Calculated properties

[PBEsol on HSE06 geometries] monoclinic zirconium(IV) oxide, vacancy-Ti pair (VO–TiZr), charge 0, spin 1, on the O site with 3 Zr at a mean 2.09 Å, about C1 symmetry, nucleus: Zr with 6 O at 2.03 to 2.26 Å, 3.39 Å from the atom with the most spin (remark: not checked against measurements): ⁹¹Zr quadrupole coupling constant C_Q = -47.2 MHz
[HSE] HfZrO4 (hafnium zirconate) [Pc], Mn on the Hf site (MnHf), polar orthorhombic phase, Hf and Zr in alternate (001) planes, charge -2, spin 5/2, about C1 symmetry, nucleus: Zr with 7 O at 2.06 to 2.26 Å, 3.43 Å from the atom with the most spin (remark: not checked against measurements): ⁹¹Zr quadrupole coupling constant C_Q = -16.5 MHz, quadrupolar asymmetry parameter η_Q = 0.40